We ran rev-vdW-DF2 on an ordered monolayer of C6H6O (R-OH → RO* + ½ H2, R = phenyl) on bare (111)-oriented rhodium surface (4.02 molecules per nm², 2 per cell) (remark: not checked against measurements) and found that its work function of the unfunctionalized surface is 5.45 eV. When a Zn atom (neighbours O at 1.94, 1.95 and 2.02 Å; H at 1.77 Å; nearest metal Zn at 2.70 Å; 1.77 Å from the defect) at an O vacancy holding one H (charge +1; as H on metal; the missing O was bonded to 4 Zn; nearest metals Zn at 1.9 Å, Zn at 1.9 Å, Zn at 2.1 Å, Zn at 2.6 Å and Zn at 3.2 Å) in amorphous ternary oxide containing indium and zinc in a mole ratio of 1 to 5 is calculated with LAK ΔSCF on r2SCAN geometries (remark: not checked against measurements; a learned potential made the glass; without the cell's charged background, about 0.2 eV higher per unit of positive charge), the E_B(Zn 2p) − ⟨E_B(Zn 2p, defect-free film)⟩ is 0.66 eV. When the complex formed by a substitutional aluminum impurity at the zinc site and a substitutional magnesium impurity at the zinc site in wurtzite zinc monoxide (P6₃mc) (charge +1, Cs symmetry, local vibrational mode: the 3rd highest of 9) is calculated with HSE06 at r2SCAN's lattice (remark: its lab check passed, but had no case like this), the vibrational frequency in the harmonic approximation is 688 cm-1. When a Si vacancy near the interface of Si3N4 on Si(111) (1.7 Å into the Si from interface 1, at a site bonded to 4 Si) is calculated with HSE (remark: one site in one model), the net spin polarization N↑ − N↓ in charge state -1 is 1 μ_B, the minimum silicon–silicon separation across the vacancy in the -1 charge state is 2.59 angstrom and the maximum Hirshfeld spin moment on a single atom (Si), charge state -1 is 0.45 μ_B. When wurtzite-structure AlN containing 12.5 at.% gallium and 12.5 at.% lutetium relative to total cations (stress-free, one quasi-random Al36Ga6Lu6N48 cell) is calculated with r2SCAN+rVV10, the average bond length l_av of Lu is 2.134 angstrom. We ran ωB97M-V/SMD//B3LYP-D4 on rupture of the Si-O bond between Si(OH)₃ and OAl(OH)₃ in the monoanionic Al silicate cluster by the OH⁻ anion in water (3 further explicit waters, etchant at 1 mol/L, associative path) (remark: this method missed its lab check; continuum solvation is poor at so high a charge; includes the metal's uptake of water; the metal may hold too few waters; forms with a further bridge, which can be much lower, were left out) and found that its ΔG of the product complex vs. separated reactants (25 °C) is 9.8 kJ/mol. When a surface Hf atom (bonded to 6 O, and to N of the adsorbate; 1.5 Å below the adsorbate-free surface's top heavy atom) beside the adsorbed product of the step O-H* + SiH2(NEt2)2 → O-SiH2(NEt2)* + HNEt2 on monoclinic HfO₂(-111) hydroxylated to 2.3 bridged and 2.3 terminal OH groups/nm² (coverage 0.76 per nm²) is calculated with HSE06 ΔSCF on r2SCAN+rVV10 geometries (remark: its lab check passed, but had no case like this; its calibration, in a metal, may not carry over; the product may have lower forms; less sure for a transition metal in a compound), the Hf 4f7/2 BE (vs. E_vac of the adsorbate-free surface, one-point calibration to experiment) is 21.54 eV. We ran RPBE ΔSCF on r2SCAN+rVV10 geometries on a C atom (bonded to 2 H, C and Ru) of intact adsorbed RuCpEt(CO)2 on bare TiN(100) (coverage 0.86 per nm²) (remark: its lab check passed, but had no case like this) and found that its C 1s binding energy (referenced to the Fermi level, calibrated to one measured line) is 284.56 eV.